First-principles data

When tetragonal RuBaPF (P4/nmm) (+2% axial strain in the [100] direction) is calculated with PET-MAD-S 1.6 (machine-learned potential), the energy difference ΔE with respect to the unstrained lattice is 2.844 meV per atom and the uniaxial stress (+ tensile, − compressive) is 2.373 GPa.
When triclinic C6H4F8N2O6 (P-1) (-1% axial strain in the [100] direction) is calculated with rVV10, the energy difference ΔE with respect to the unstrained lattice is 0.066 meV per atom and the uniaxial stress (+ tensile, − compressive) is -0.265 GPa.
When tetragonal calcium titanium oxide (+0.8% axial strain in the [100] direction) is calculated with r²SCAN, the energy difference ΔE with respect to the unstrained lattice is 0.489 meV per atom and the uniaxial stress (+ tensile, − compressive) is 2.010 GPa.
When rhombohedral Al3Ga4SbAs6 (R3m) (strained +0.75% in shear between [11-20] and [0001]) is calculated with r²SCAN, the energy difference ΔE with respect to the unstrained lattice is 0.157 meV per atom and the shear component of the stress tensor is 0.285 GPa.
We ran PET-OMat-S (machine-learned potential) on hexagonal tungsten(VI) oxide (P6/mmm) ((11-20) biaxial strain, ε = -1%) and found that its energy difference ΔE with respect to the unstrained lattice is 4.680 meV per atom and its direction-averaged in-plane stress σip (positive for tension) is -4.842 GPa.
When tetragonal Pt4Ru5 (I4/mmm) (+2% axial strain in the [110] direction) is calculated with SevenNet-l3i5 (machine-learned potential), the energy difference ΔE with respect to the unstrained lattice is 2.880 meV per atom and the uniaxial stress (+ tensile, − compressive) is 3.194 GPa.
We ran optB88-vdW on ZrTiS4 (P2/m) (+3% biaxial strain in the (100) plane, other dimensions held) and found that its energy difference ΔE with respect to the unstrained lattice is 19.29 meV per atom and its direction-averaged in-plane stress σip (positive for tension) is 4.532 GPa.
When monoclinic H4FeO2Cl2 (C2/m) (+3% [001] uniaxial strain, lateral dimensions fixed) is calculated with r²SCAN (remark: doubtful: the cells may be in different spin or electronic states, so their differences needn't come from the stated change), the energy difference ΔE with respect to the unstrained lattice is -5.737 meV per atom and the uniaxial stress (+ tensile, − compressive) is 1.153 GPa.
When monoclinic Ni3PtCo4 (C2/m) ((100) biaxial strain, ε = -1.5%) is calculated with MACE-MPA-0 (machine-learned potential), the energy difference ΔE with respect to the unstrained lattice is 8.113 meV per atom and the direction-averaged in-plane stress σip (positive for tension) is -7.707 GPa.
We ran EAM (force field) on triclinic Ni12PtFeCo4 (P-1) (+2% axial strain in the [100] direction) and found that its energy difference ΔE with respect to the unstrained lattice is 2.733 meV per atom and its uniaxial stress (+ tensile, − compressive) is 3.939 GPa.
We ran CHGNet 0.3.0 (machine-learned potential) on rhombohedral SmKO2 (R-3m) (+0.75% axial strain in the [11-20] direction) and found that its energy difference ΔE with respect to the unstrained lattice is 0.474 meV per atom and its uniaxial stress (+ tensile, − compressive) is 1.020 GPa.
We ran MACE-MPA-0 (machine-learned potential) on monoclinic Cu5Ge (C2/m) ((100) biaxial strain, ε = -1.2%) and found that its energy difference ΔE with respect to the unstrained lattice is 2.246 meV per atom and its direction-averaged in-plane stress σip (positive for tension) is -2.415 GPa.
We ran LDA on Sn2Te3 (R-3m) (+3.6% biaxial strain in the (0001) plane) (remark: doubtful) and found that its energy difference ΔE with respect to the unstrained lattice is 7.913 meV per atom.
When monoclinic NiPdCoFe (P2/m) ((001) biaxial strain, ε = +0.5%) is calculated with EAM (force field), the energy difference ΔE with respect to the unstrained lattice is 0.566 meV per atom and the direction-averaged in-plane stress σip (positive for tension) is 1.446 GPa.
When monoclinic ScYLa2O6 (P21/c) ((001) biaxial strain, ε = +0.8%) is calculated with MACE-MPA-0+D3(BJ) (machine-learned potential), the energy difference ΔE with respect to the unstrained lattice is 1.476 meV per atom and the direction-averaged in-plane stress σip (positive for tension) is 2.057 GPa.
When tetragonal LaTeSe2O (P4/nmm) ((001) biaxial strain, ε = +2.25%) is calculated with GGA-PBEsol (remark: doubtful), the energy difference ΔE with respect to the unstrained lattice is 12.13 meV per atom.